DFT results

cubic Mg2RhH6 in Fm-3m by r²SCAN -> H-s PDOS at E_F 0.093 per eV per atom of any kind
orthorhombic ZrNiH3 in Cmcm by r²SCAN -> H-s PDOS at E_F 0.012 per eV per atom of any kind